With PBEsol+D3(BJ), we obtain for a selenium-for-bromine substitution (Se_Br) in lithium bromide in P42/mnm (1/16 substitution) a total magnetization of the cell of 1 Bohr magnetons and a maximum spin magnetic moment on a single atom of 0.814 Bohr magnetons. With HSE06, we obtain for a neutral arsenic antisite on the phosphorus site (As_P) (site 5 of 6) in Ga2Al2P3As in P1 (supercell size: 32 atoms) a theoretical largest energy gap near the Fermi level of 2.046 eV and a theoretical energy gap between occupied and unoccupied states of 2.046 eV. With r2SCAN, we obtain for a neutral missing iron atom (V_Fe) in ZrFe in Pm-3m (supercell size: 32 atoms, chemical potential limit: Zr-rich) (remark: doubtful: the cells may be in different spin or electronic states, so their differences needn't come from the stated change) a ΔEf of 0.09 eV. With PBEsol, we obtain for the Cd3S2Te(010) surface in Fdd2 (19.2 Å thick) an electron affinity χ of 4.55 eV. With MACE-MPA-0 (machine-learned potential), we obtain for MnCo4Ga5 in P4/mmm an elastic constant C44 of 96.11 GPa, a Poisson's ratio (Voigt–Reuss–Hill average) of 0.298, a vL (polycrystal) of 5.216 km/s, a polycrystalline shear wave velocity of 2.796 km/s and a Debye temperature from elastic wave velocities of 402.5 K. With PBEsol, we obtain for V2ZrCrN4 in Pmmm (remark: doubtful) a theoretical electronic band gap of 0.00 eV. Calculations on the MgTi2Mo(110) surface in P4/mmm (11.4 Å thick) with PBEsol yield a work function φ of 4.30 eV. With DD-RSH-CAM, we obtain for KRhO2 in R-3m a theoretical largest energy gap near the Fermi level of 4.323 eV and a theoretical energy gap between occupied and unoccupied states of 4.323 eV. With HSE06, we obtain for Ag3Te in Pm-3m (remark: doubtful) a DOS near EF (about ±0.4 eV) of 0.189 states/eV per atom. Calculations on CaNi4O8 in R-3m with LDA yield a DOS near EF (about ±0.4 eV) of 0.626 states/eV per atom, a spin polarisation in the vicinity of the Fermi level of 27.50 % and a maximum spin magnetic moment on a single atom of 1.032 Bohr magnetons. With HSE06, we obtain for the (110) surface of Al2SiS in I-42d (3.9 Å film) a surface energy per unit area of 0.60 J m⁻². With PET-OMAD-S+D3(BJ) (machine-learned potential), we obtain for Ti4Ru6Bi2SbAs in Cm a bulk elastic modulus of 187 GPa. Calculations on a mercury-for-gallium substitution (Hg_Ga) (3-fold site) in SrGa6 in P4/mmm (1/24 substitution) with PBEsol yield a DOS near EF (about ±0.4 eV) of 0.302 states/eV per atom. With HSE06, we obtain for a zirconium-for-hafnium substitution (Zr_Hf) in Ca2HfO4 in Pbam (1/4 substitution) a theoretical largest energy gap near the Fermi level of 5.456 eV and a theoretical energy gap between occupied and unoccupied states of 5.456 eV. With HSE06, we obtain for a rhenium-for-manganese substitution (Re_Mn) in a sheet of MgMn2O8 (1/6 substitution) (remark: doubtful) an ionisation energy of 9.55 eV. Calculations on the MgPdGa(100) surface in Pnma (8.7 Å thick) with r2SCAN+rVV10+SOC yield a DOS near EF (about ±0.2 eV) of 0.438 states/eV per atom.